Within PBEsol on rescaled r2SCAN geometries, a free-standing [0001] NW (diameter 0.96 nm) of hexagonal molybdenum phosphide MoP (P-6m2) (16 atoms per unit cell, composition Mo8P8, T = 300 K, transport along the wire axis) (remark: not checked against measurements; functionals differ widely on its moments) is found to have a ballistic Landauer conductance of 4.99 G₀, a ballistic conductance per unit area of 0.540 ×10¹⁵ S/m², a Sharvin conductance per unit area relative to the bulk value of 0.712, a relative conductivity σ/σ_bulk (constant-τ approximation, same τ for both) of 0.269 and a relative contribution of the higher-conductance spin channel to the ballistic conductance of 52 %. Within r2SCAN + Boltzmann transport with a constant mean free path, hexagonal Zr5Pt3 intermetallic (P6_3/mcm) (structure optimized with r2SCAN) (remark: not checked against measurements) is found to have a three-axis-averaged transverse orbital Δρ/ρ(0) at Bℓ = 100 T nm (ℓ the mean free path) of 4.7 %, a three-axis-averaged transverse orbital Δρ/ρ(0) at Bℓ = 1000 T nm (ℓ the mean free path) of 82 %, an orbital Δρ/ρ (B ∥ I, three-axis average, Bℓ = 100 T nm) of 2.2 % and an orbital Δρ/ρ (B ∥ I, three-axis average, Bℓ = 1000 T nm) of 23 %. Ga-doped tetragonal (P42/nmc) ZrO2 with Ga on 6.25% of cation sites and compensating vacancies on 1.56% of O sites (epitaxially strained to the (111) plane of the polar phase at -1% biaxial strain, in its own lowest-energy orientation, single Zr30Ga2O63 SQS) was studied in DFT (LDA) (remark: not checked against measurements), where its theoretical electronic band gap (counting any defect levels) equals 3.99 eV. Within DFT-PBEsol, the band of the bend of OH bonded to two Al and Hf (mixed with the bend of OH bonded to two Al; the 2nd highest in wavenumber of 3 such; 2 modes per cell) at the reacting site after the step O-H* + Hf(OMe)4 → O-Hf(OMe)3* + MeOH on hydroxylated α-Al2O3(0001), with 15.3 bridging OH per nm² (1.4 nm² cell) (remark: not checked against measurements; the product may have lower forms; rough, from few k-points) is found to have an in-plane infrared intensity I_x + I_y per cell of 550 km/mol. A pair made of an O-site vacancy and substitutional F on the O site in monoclinic HfO2 (lowest formation energy configuration for each q) was studied in DD-r2SCAN (remark: not checked against measurements), where its relaxation volume ΔV_rel of the 0 charge state equals -0.3 Å3. the elementary step CH3CH2O* + * → CH3CHO* + H* on Rh(111) was studied in optB88-vdW//rev-vdW-DF2 (remark: not checked against measurements), where its ΔE_rxn (species adsorbed separately) equals -0.08 eV. Within optB88-vdW//rev-vdW-DF2, bond scission in adsorbed SiH2F2 yielding SiH2F* + F* on the Si/Ti-terminated (131) plane of the C54 polymorph of TiSi2 (Miller indices for a < b < c) (remark: not checked against measurements) is found to have a ΔE_rxn (species adsorbed separately) of -0.95 eV. the reaction Ti(N(CH3)2)(NH2)* → Ti(HN(CH3)2)(NH)* on N/Ti-terminated TiN(100) was studied in harmonic transition-state theory on r2SCAN+rVV10//rev-vdW-DF2 (remark: the same calculation in rev-vdW-DF2 missed its lab check on barriers), where its log10 k_fwd (s⁻¹) at 200 °C equals -9.8, its log10 k_fwd (s⁻¹) at 300 °C equals -5.6, its log10 k_fwd (s⁻¹) at 400 °C equals -2.6 and its decadic logarithm of the backward rate coefficient in s⁻¹ at 300 °C equals 5.4.